We ran VASP (HSE06 single points, Freysoldt) on fourfold vacancy beside La in HfO2 at Δμ(O) = −4 eV and found that its trap depth of the first electron is 2.13 eV and its defect relaxation energy for the first captured electron is 1.17 eV.